Calculated properties

LaIrC2 (space group Cmcm); r2SCAN; V/N: 14.5 A^3/atom